Calculated properties

At the Meep, on r2SCAN+rVV10 with the gap of HSE06 level, YWB4 in Pbam shows an efficiency of a flat lens's zone at 365 nm of 13.4 %.
According to r2SCAN, a (0 1 0) slab of AgZnGaTe3 in Cm has an ionization energy of 5.33 eV.